Simulation summary

At the r2SCAN level, an In atom (bonded to 6 O; to 5 O without the defect; 3.61 Å from the defect) at an O vacancy holding one H (charge +1; as H on metal; the missing O was bonded to 1 In, 2 Ga and 1 Zn; nearest metals Ga at 1.7 Å, In at 2.5 Å, Ga at 2.6 Å, Zn at 2.7 Å and Ga at 3.4 Å) in amorphous InGaZnO4 of low density (5.53 g/cm³) (remark: such values missed their lab check, which had only other elements; a learned potential made the glass) shows a ¹¹⁵In C_Q of 176 MHz and a η_Q of 0.71.